* MoIr$_{3}$Al$_{2}$ [P4/mmm]: vdW-DF3-opt1 N(E) within ~0.2 eV of E$_{F}$ 0.326 states/eV per atom